Simulation summary

Crystal & Space group & System & Theory & Result \\
\hline
Cu & Fm-3m & Ni-N pair (Ni on Cu's site and interstitial N), 108-site supercell, 3.14 Å apart, sharing 3 host neighbours, N beside 6 Cu & r2SCAN & change in the relaxation volume on pairing -0.2 Å³; largest displacement of a host atom 0.13 Å; Bader charge of Ni -0.06 e; shortest Ni-Cu distance 2.49 Å; displacement of Ni off the lattice site 0.05 Å; Bader charge of N -1.20 e \\
cubic Mo & Im$\bar{3}$m, no. 229 & F-N complex (off-center substitutional F at the Mo site, interstitial N), pair at 2.30 Å in a cell of 108 lattice sites, no bridging host atoms, 3 Mo in the first shell of F, 5 in that of N & r2SCAN & change in the relaxation volume on pairing -2.9 Å³; largest displacement of a host atom 0.29 Å; Bader charge of F -0.77 e; shortest F-Mo distance 2.08 Å; displacement of F off the lattice site 1.26 Å; Bader charge of N -1.36 e \\